Calculations on indium titanate (In<sub>2</sub>TiO<sub>5</sub>) (Cmcm) with r²SCAN yield a specific heat c<sub>v</sub> at 298 K of 0.434 J g⁻¹ K⁻¹.